Computed values

Al4C2Sn [R3m] (under 8 GPa pressure) was studied in PBE+D3(BJ), where its change in volume equals -7.273 %. La2ScAlO6 [P4/mmm] (under 3 GPa pressure) was studied in LDA, where its change in volume equals -1.437 %. Within PBE, InGaN2 [P3m1] (under 6 GPa pressure) is found to have a change in volume of -3.851 %. Li2CaSiO4 [I-42m] (at 2.5 GPa) was studied in PBEsol, where its change in volume equals -2.504 %. WMoTe4 [P-6m2] (at 2 GPa) was studied in rev-vdW-DF2, where its change in volume equals -4.502 %. MgZnAsCl [P3m1] (under 4.5 GPa pressure) was studied in r2SCAN, where its change in volume equals -16.30 %. Within PBE, LaPdInO4 [I4mm] (at 16 GPa) is found to have a change in volume of -9.730 %. LuY2O4Cl [P4/mmm] (under 9 GPa pressure) was studied in PBE, where its change in volume equals -11.35 %. La2PbHfO6 [R-3] (under 6 GPa pressure) was studied in r2SCAN, where its change in volume equals -5.639 %. Within PBE, CdMnO2 [R-3m] (under 15 GPa pressure) is found to have a change in volume of -8.312 %. hafnium mononitride (HfN) [P63/mmc] (under 15 GPa pressure) was studied in PBEsol, where its change in volume equals -4.632 %. RbLuAsI [R3m] (under 4 GPa pressure) was studied in PBEsol, where its change in volume equals -10.22 %. PdAu6AgIn2 [P3m1] (under 2 GPa pressure) was studied in PBE, where its change in volume equals -1.964 %. LiICl2 [R-3m] (under 4.5 GPa pressure) was studied in PBE+D3(BJ), where its change in volume equals -21.33 %. ZrSi3C2Ge2 [R3m] (under 8 GPa pressure) was studied in PBEsol, where its change in volume equals -5.755 %. Within r2SCAN, RuMo2Si6 [P-3m1] (under 3 GPa pressure) is found to have a change in volume of -1.664 %.